Simulation summary

Calculations on an O atom (bonded to 2 Ga and 1 Zn; 2.91 Å from the defect) at an O vacancy (charge 0; the missing O was bonded to 1 In, 1 Ga and 1 Zn; nearest metals In at 1.7 Å, Ga at 1.7 Å, Zn at 2.4 Å, Ga at 3.0 Å and Zn at 3.7 Å) in reduced-density amorphous InGaZnO$_4$ (ρ = 4.75 g cm⁻³) with r2SCAN meta-GGA (remark: such values missed their lab check; a learned potential made the glass) yield a quadrupole coupling C_Q of ¹⁷O of 4.96 MHz and a field-gradient asymmetry η of 0.37. Calculations on the reaction MoCl5 → MoCl4* + Cl* at a full inhibitor layer of trichloro(propyl)silane (bound by Si(nPr)Cl3 + H* → SiC3H7Cl2* + HCl; 2.7 per nm²) on amorphous Al2O3 with 7.2 OH per nm² (1.11 nm² cell, gas at 10 Pa) with transition-state theory on rev-vdW-DF2//r2SCAN+rVV10 (remark: not checked against measurements; from a constrained structure, not a true saddle; in the adsorbed product the ligand only bridges to the surface; one patch of a glass that a learned potential made; the product can fall back, so it assumes a further step that takes 1 s; the slab has a lower form; with estimated vibrations) yield a log10 of the net rate per site in s⁻¹, ignoring competing reactions (250 °C) of -19.6, a log10 of the net rate per site in s⁻¹, ignoring competing reactions (400 °C) of -18.3 and a log10 of the net rate per site in s⁻¹, ignoring competing reactions (550 °C) of -17.5. With optB88-vdW//r2SCAN+rVV10, we obtain for the reaction [C4H9S]* + HfCl4 → Cl* + [C4H9S]HfCl3 at a full inhibitor layer of butanethiol (bound by BuSH → C4H9S* + H*; 5.1 per nm²), less one molecule per cell, on bare C54 TiSi$_2$(001) surface (1.57 nm² cell) (remark: not checked against measurements; the separated products may be too high; the slab has a lower form) a reaction energy (from the separated reactants to the separated products) of 1.60 eV. With RPBE//r2SCAN+rVV10, we obtain for CF3C2H4SH adsorbed on bare W(110) (1.13 nm² cell) (remark: not checked against measurements) a molecular adsorption energy (negative if bound) of -0.76 eV.